Calculations on an O vacancy near the (1-100)-oriented 4H-SiC/SiO2 interface (distance to interface 1 = 2.0 Å, in a-SiO2, Si coordination number 2) with HSE06 (remark: one site in one model; one charge is only metastable; a nearby site is lower; a lower state of another sort isn't counted; this method missed its lab check; includes rebonding) yield a vertical charge transition level (charge +1 to 0) above the valence-band maximum of 4H-SiC of 1.01 eV, an E_rel (q: +1 → 0, after the vertical transition) of 1.68 eV and a mass-weighted distortion ΔQ (+1/0) of 3.7 amu^½ Å.